Calculations on an Os substitutional on Zr (Os_{Zr}) in baddeleyite (zirconia) (charge +3, spin 1/2, about C1 symmetry, nucleus: Zr with 7 O at 2.04 to 2.30 Å, 3.48 Å from the atom with the most spin) with PBEsol on HSE06 geometries (remark: hardly checked against measurements for such a metal; the isotropic part lacks core polarization) yield an axial ⁹¹Zr hyperfine coupling b (A∥ = a + 2b) of -2.48 MHz.
Calculations on the band of the C-C stretch of CH bonded to two C and Mo (mixed with the bend of CH bonded to two C and two Mo; the highest in wavenumber of 3 such; 2 modes per cell) at the reacting site after the step aniline → NHPh* + H* (aniline dissociates at a bond to H) on bare Mo(110) (1.1 nm² cell) with PBEsol (remark: such values missed their lab check in r2SCAN+rVV10; the product may have lower forms) yield a harmonic wavenumber (intensity-weighted mean) of 1390 cm-1.
Calculations on an In atom (bonded to 4 O; to 5 O without the defect; 2.20 Å from the defect) at an O vacancy holding one H (charge +1; as H on metal; the missing O was bonded to 2 In and 1 Ga; nearest metals Ga at 1.7 Å, In at 2.2 Å, In at 2.3 Å, In at 3.6 Å and In at 3.7 Å) in amorphous oxide of In and Ga in the atomic ratio 1:1 with LAK on r2SCAN geometries (remark: such values missed their lab check, which had only other elements; a learned potential made the glass) yield a quadrupole coupling C_Q of ¹¹⁵In of 264 MHz.
Calculations on a Mo interstitial defect (Moᵢ) in ordered Ga₀.₇₅Al₀.₂₅P (space group P4̄3m) (ordered alloy, at the chemical-potential limit that minimizes the defect formation energy, μ_Mo = -0.47 eV referenced to the element) with r2SCAN with HSE06 band edges (remark: a lower state may be missing; an unsure finite-size correction; not checked against measurements) yield a formation energy with Fermi level at valence band top (charge +3) of 2.43 eV.
With r2SCAN with semicore states, we obtain for a Zn atom (bonded to 4 O at 1.87 to 2.09 Å) in amorphous In-Zn oxide (In:Zn = 1:3) (defect-free, quenched sample 6) (remark: such values missed their lab check; a learned potential made the glass) a quadrupole coupling C_Q of ⁶⁷Zn of -23.8 MHz.
With PBE0-D3(BJ)/SMD//B3LYP-D4, we obtain for the aqueous oxidation of the Si-P bond of Si(OH)3-PH2 (a cluster model of phosphorus-doped silicon) by peracetic acid (reactants plus 3 explicit H2O, etchant conc. 1 M, multistep oxidative route) (remark: this method missed its lab check; the change with temperature is unreliable; B3LYP-D4 and ωB97M-V disagree, so the saddle may be misplaced) a log10 of the Eyring rate per bond in s⁻¹ (80 °C, 1 mol/L of etchant) of 1.3.
Calculations on a substitutional Bi impurity at the Al site in sapphire (alumina) (charge -1, spin 1/2, about C3 symmetry, nucleus: O with 3 Al at 1.80 to 1.91 Å, 2.6 Å from the atom with the most spin, mean of 3 alike) with r2SCAN on HSE06 geometries (remark: in a test radical the isotropic part was over 25% off the all-electron value) yield an isotropic ¹⁷O hyperfine coupling a of -56.0 MHz and an axial ¹⁷O hyperfine coupling b (A∥ = a + 2b) of -7.40 MHz.
With PBEsol on HSE06 geometries, we obtain for an O vacancy with added 2 H (charge +4; 1.0 Å into the amorphous InGaZn4O7 from the interface; nearest its centre are In at 2.1 Å, H at 2.1 Å and O at 2.3 Å) in a stack of amorphous HfO₂ film on amorphous InGaZn₄O₇ (remark: atoms' shifts narrowly missed their lab check; one small model of the interface; includes a wider rearrangement of the stack; the passivant doesn't stay bonded at the defect) an initial-state In 3d binding-energy shift caused by the defect (one atom 2.1 Å from the defect's centre) of 1.06 eV, an initial-state O 1s binding-energy shift caused by the defect (one atom 2.3 Å from the defect's centre, the lower in value of 2 sorts there) of 1.15 eV, an initial-state O 1s binding-energy shift caused by the defect (one atom 2.3 Å from the defect's centre, the higher in value of 2 sorts there) of 1.78 eV, an initial-state O 1s binding-energy shift caused by the defect (one atom 2.5 Å from the defect's centre) of 1.71 eV, an initial-state Zn 2p binding-energy shift caused by the defect (one atom 2.6 Å from the defect's centre) of 0.91 eV and an initial-state Zn 2p binding-energy shift caused by the defect (one atom 2.8 Å from the defect's centre) of 0.66 eV.
Calculations on an O atom (neighbours Ga at 1.81 Å (which has 4 O), In at 2.12 Å (6 O), In at 2.15 Å (6 O); 1.58 Å from the defect) at an O vacancy (charge +2; the missing O was bonded to 3 In and 1 Ga; nearest metals In at 2.0 Å, Ga at 2.2 Å, In at 2.4 Å, In at 2.8 Å and Zn at 3.5 Å) in amorphous InGaZnO4 of low density (4.75 g/cm³) (1 eV broadening, energy scale calibrated to ZnO's measured peak) with r2SCAN with a full core hole (remark: such values missed their lab check; a learned potential made the glass) yield an onset of the O K-edge absorption (where the cross-section reaches 0.25 Mb) of 531.57 eV, a centroid of the O K-edge absorption (over 528 to 548 eV) of 538.69 eV, a peak energy of the O K-edge absorption (1st of 3 peaks) of 533.5 eV, a peak energy of the O K-edge absorption (2nd of 3 peaks) of 539.3 eV and a peak energy of the O K-edge absorption (3rd of 3 peaks) of 543.4 eV.
With HSE06-D3(BJ) on r2SCAN+rVV10 geometries, we obtain for a bilayer of GaSe-type Ga2SSe (S-Ga-Ga-Se from the bottom) on GaS midway between AbbA BccB and AbbA CaaC stacking (sites labeled bottom to top, uppercase for anions and lowercase for cations, strained to the same lattice parameter) (remark: not checked against measurements; sensitive to the layer spacing, which this method didn't relax) an energy relative to AbbA BccB stacking of 19.32 meV per unit cell.
With r2SCAN, we obtain for a Ga atom (bonded to 4 O; 3.22 Å from the defect) at interstitial H (charge -1; as a hydroxyl; nearest metals Zn at 2.4 Å, Zn at 2.6 Å, Ga at 2.7 Å, In at 2.7 Å and In at 3.0 Å) in amorphous oxide with a metal composition of In:Ga:Zn = 3:2:1 (remark: not checked against measurements; a learned potential made the glass; metals trap two of the electrons, and in HSE06 such forms are almost never as stable as charge +1; includes a lasting rearrangement of the glass; without the cell's charged background, about 0.2 eV higher per unit of positive charge; with the core hole its sign may differ) an initial-state Ga 1s binding-energy shift (relative to its element's mean in the defect-free film) of 0.25 eV and an initial-state Ga 1s binding-energy shift (relative to the same atom without the defect) of -0.20 eV.
With HSE06, we obtain for Ga_Al point defect close to the interface of amorphous Al₂O₃ on amorphous InGa₃Zn₂O₈ (d = 2.0 Å from interface 2 into a-Al₂O₃, local coordination 4 × O) (remark: one site in one model) a net spin moment (charge state +1) of 1 μB, a length of the Ga atom's shortest bond, to O (charge state +1) of 1.812 Å, an intrinsic atomic orbital (IAO) charge of the Ga atom (charge state +1) of 1.17 e and a largest Hirshfeld spin of one atom, on O (charge state +1) of 0.67 μB.